Calculated properties

Formula, Space group, Functional, Cell volume per atom [Å3/atom]
ZrAg2In4, P4/mmm, optB88-vdW, 23